{"formula": "Te4AsP3Se2", "sg": "Cm", "xc": "SCAN+rVV10", "remark": "doubtful: the cell and its end members may not have kept one structure", "E_mix (ref. Te2As2Se and Te2P2Se, both R-3m) [meV/atom]": -1.744}